DFT results

r2SCAN gives rhombohedral NbHf2N2 in R3m a density of states within about 0.2 eV of the Fermi energy of 0.354 states/eV per atom. PBEsol predicts that a sheet of AsNbS4 (remark: doubtful) has an E_vac − E_F of 5.80 eV.